Computed values

We ran r²SCAN on GaZn$_3$Rh [P2$_1$3, cubic] and found that its bulk modulus is 130 GPa. We ran r²SCAN on Ba2NbF8 [Cm] and found that its bulk modulus is 56 GPa. We ran r²SCAN on Y3PtZn3 [Imm2] and found that its bulk modulus is 72 GPa. We ran r²SCAN on Zn$_6$RhCa$_2$ [P$\bar{3}$m1, trigonal] and found that its bulk modulus is 71 GPa. We ran r²SCAN+rVV10 on K$_2$C$_6$O$_4$Br$_2$·2H$_2$O [P2$_1$/c, monoclinic] and found that its bulk modulus is 24 GPa. When PtSeS [C2/m, monoclinic] is calculated with r²SCAN+rVV10, the bulk modulus is 45 GPa. We ran r²SCAN on ordered W$_{0.25}$Mo$_{0.75}$B [Imm2, orthorhombic] and found that its bulk modulus is 334 GPa. When Pt$_5$ScAs [P4/mmm, tetragonal] is calculated with r²SCAN, the bulk modulus is 207 GPa. We ran r²SCAN on MoMnNi2 [I4/mmm] and found that its bulk modulus is 192 GPa. We ran r²SCAN on Al$_3$Zr$_{12}$Hf [P4/mmm, tetragonal] and found that its bulk modulus is 98 GPa. When La2Au3Sn [Pmm2] is calculated with r²SCAN, the bulk modulus is 78 GPa. We ran r²SCAN on Rh6Sn5B2 [P-62m] and found that its bulk modulus is 164 GPa.